## hexagonal SrPdAs in P-6m2, No. 187
SOGGA results
minimum optical phonon frequency ω_min at the Γ point (imaginary modes negative): 107.2 1/cm

## orthorhombic Nb2WHfO8 in Cmmm, No. 65
SevenNet-0 (machine-learned potential) results
remark: doubtful: it relaxed to a cell whose proportions differ from the given one's by over 8%
minimum optical phonon frequency ω_min at the Γ point (imaginary modes negative): -30.95 1/cm

## rhombohedral RbRuO3 in R-3m, No. 166
SevenNet-l3i5 (machine-learned potential) results
minimum optical phonon frequency ω_min at the Γ point (imaginary modes negative): -143.8 1/cm

## tetragonal Fe3PdNi12 in P4/mmm, No. 123
PET-OMat-S (machine-learned potential) results
minimum optical phonon frequency ω_min at the Γ point (imaginary modes negative): 83.39 1/cm

## orthorhombic PtNi7 in Cmmm, No. 65
MEAM (force field) results
minimum optical phonon frequency ω_min at the Γ point (imaginary modes negative): 133.1 1/cm

## orthorhombic LaY2RhPd2Sn3 in Amm2, No. 38
MACE-MPA-0 (machine-learned potential) results
minimum optical phonon frequency ω_min at the Γ point (imaginary modes negative): 80.46 1/cm

## tetragonal ZrGeO4 in I-4m2, No. 119
SevenNet-l3i5+D3(BJ) (machine-learned potential) results
minimum optical phonon frequency ω_min at the Γ point (imaginary modes negative): 130.2 1/cm

## tetragonal SrCu2S2 in I4/mmm, No. 139
r2SCAN results
minimum optical phonon frequency ω_min at the Γ point (imaginary modes negative): 75.16 1/cm

## tetragonal TaZn3 in I4/mmm, No. 139
MACE-MPA-0 (machine-learned potential) results
minimum optical phonon frequency ω_min at the Γ point (imaginary modes negative): 91.58 1/cm

## trigonal Sr3ZrTi2O9 in P-3m1, No. 164
SevenNet-l3i5 (machine-learned potential) results
minimum optical phonon frequency ω_min at the Γ point (imaginary modes negative): -70.27 1/cm

## GaAlNSb in Pmc21
PET-OMat-S (machine-learned potential) results
minimum optical phonon frequency ω_min at the Γ point (imaginary modes negative): 66.65 1/cm

## hexagonal WMoCo6 in P-6m2, No. 187
MACE-MPA-0 (machine-learned potential) results
minimum optical phonon frequency ω_min at the Γ point (imaginary modes negative): 119.7 1/cm

## hexagonal LaFe2Si in P6_3/mmc, No. 194
PBEsol results
minimum optical phonon frequency ω_min at the Γ point (imaginary modes negative): 45.48 1/cm

## Cs3Ag2I in P4/mmm
LDA results
remark: doubtful: it relaxed to a cell whose proportions differ from the given one's by over 8%
minimum optical phonon frequency ω_min at the Γ point (imaginary modes negative): 27.41 1/cm

## tetragonal KPb2F5 in I4/mmm, No. 139
rev-vdW-DF2 results
minimum optical phonon frequency ω_min at the Γ point (imaginary modes negative): 43.51 1/cm

## trigonal Pt2PdCo3 in P3m1, No. 156
SevenNet-l3i5 (machine-learned potential) results
minimum optical phonon frequency ω_min at the Γ point (imaginary modes negative): 28.12 1/cm

## monoclinic VSn3S5Se3 in Cm, No. 8
SevenNet-0 (machine-learned potential) results
minimum optical phonon frequency ω_min at the Γ point (imaginary modes negative): 38.91 1/cm

## tetragonal Zr2RuGe2 in P4/mbm, No. 127
PBEsol results
minimum optical phonon frequency ω_min at the Γ point (imaginary modes negative): -35.31 1/cm

## FeNb2Ga2 in P4/mbm
PET-OMat-S (machine-learned potential) results
minimum optical phonon frequency ω_min at the Γ point (imaginary modes negative): -55.11 1/cm

## HfZrO2Se2 in Pmm2, at 8 GPa
PBEsol results
minimum optical phonon frequency ω_min at the Γ point (imaginary modes negative): 58.79 1/cm

## hexagonal FeGa2Al6 in P-62m, No. 189
PET-OMat-S (machine-learned potential) results
minimum optical phonon frequency ω_min at the Γ point (imaginary modes negative): 78.34 1/cm

## tetragonal La2Ir3CuZn4 in P-4m2, No. 115
PET-OMat-S (machine-learned potential) results
minimum optical phonon frequency ω_min at the Γ point (imaginary modes negative): 39.78 1/cm

## YGa4 in P21/m
PET-OMat-S (machine-learned potential) results
minimum optical phonon frequency ω_min at the Γ point (imaginary modes negative): -28.49 1/cm

## tetragonal Mn2CoPt in P4/mmm, No. 123
PET-OMat-S (machine-learned potential) results
minimum optical phonon frequency ω_min at the Γ point (imaginary modes negative): 120.4 1/cm

## rhombohedral InGa2Al3Sb6 in R3, No. 146
PET-MAD-S 1.6+D3(BJ) (machine-learned potential) results
minimum optical phonon frequency ω_min at the Γ point (imaginary modes negative): 44.36 1/cm

## Ta4Pt5 in I4/mmm
PET-OMat-S (machine-learned potential) results
minimum optical phonon frequency ω_min at the Γ point (imaginary modes negative): 66.89 1/cm

## tetragonal TaFe2Al in P4/mmm, No. 123, at the lattice parameters of VFe2Al
PBEsol results
minimum optical phonon frequency ω_min at the Γ point (imaginary modes negative): 176.6 1/cm

## tetragonal IrCoNi2Al4 in I4mm, No. 107
PBEsol results
minimum optical phonon frequency ω_min at the Γ point (imaginary modes negative): 137.5 1/cm

## Zr4FeCu3 in P4/mmm
SevenNet-0 (machine-learned potential) results
remark: doubtful: it relaxed to a cell whose proportions differ from the given one's by over 8%
minimum optical phonon frequency ω_min at the Γ point (imaginary modes negative): 53.29 1/cm

## orthorhombic Co6Pt2FeNi in Amm2, No. 38
PET-OMat-S (machine-learned potential) results
minimum optical phonon frequency ω_min at the Γ point (imaginary modes negative): 52.70 1/cm

## monoclinic ZnSiPSb in Cc, No. 9
MACE-MPA-0 (machine-learned potential) results
minimum optical phonon frequency ω_min at the Γ point (imaginary modes negative): 67.87 1/cm

## orthorhombic CrCo3 in Pmmm, No. 47
MACE-MPA-0 (machine-learned potential) results
minimum optical phonon frequency ω_min at the Γ point (imaginary modes negative): 134.4 1/cm